r2SCAN predicts that orthorhombic lanthanum nitride (La5N4) (space group Immm, no. 71) has a volume per atom of 21 Å3/atom.